{"compound": "HfV2O6", "space_group": "C2/m", "method": "Meep, on r2SCAN+U with the gap of HSE06", "wire grid polarizer contrast ratio at 365 nm [dB]": 2.2, "transmission of the wire grid at 365 nm [%]": 90}
{"compound": "Cl1 Fe2 O4 P1", "space_group": "C2/c, #15", "method": "Meep, on r2SCAN+U with the gap of HSE06", "wire grid polarizer contrast ratio at 365 nm [dB]": 0.0, "transmission of the wire grid at 365 nm [%]": 96}
{"compound": "C1 Nd4 S2", "space_group": "Cmmm, #65", "method": "Meep, on r2SCAN", "wire grid polarizer contrast ratio at 365 nm [dB]": 14.7, "transmission of the wire grid at 365 nm [%]": 66}
{"compound": "Nb3B3C", "space_group": "Cmcm", "method": "Meep, on r2SCAN", "wire grid polarizer contrast ratio at 365 nm [dB]": 28.4, "transmission of the wire grid at 365 nm [%]": 66}
{"compound": "Bi1 La2 Te5", "space_group": "Amm2, #38", "method": "Meep, on r2SCAN+rVV10", "wire grid polarizer contrast ratio at 365 nm [dB]": 24.3, "transmission of the wire grid at 365 nm [%]": 66}
{"compound": "Fe2 O5 Sr3", "space_group": "Immm, #71", "method": "Meep, on r2SCAN+U with the gap of HSE06", "wire grid polarizer contrast ratio at 365 nm [dB]": 2.3, "transmission of the wire grid at 365 nm [%]": 90}
{"compound": "Ir1 Sb1 Sc1", "space_group": "Pnma, #62", "method": "Meep, on r2SCAN", "wire grid polarizer contrast ratio at 365 nm [dB]": 31.6, "transmission of the wire grid at 365 nm [%]": 65}
{"compound": "Ta1 Te5", "space_group": "Cmcm, #63", "method": "Meep, on r2SCAN", "wire grid polarizer contrast ratio at 365 nm [dB]": 26.2, "transmission of the wire grid at 365 nm [%]": 65}